Calculated properties

TiCrCN [R3m, #160] / DFT-PBEsol (remark: not the ground state) / net magnetic moment 0.4 μB per atom
Sn₂GeS₂Se₄, two-dimensional structure / DFT (LDA) (remark: doubtful) / ionization potential 5.9 eV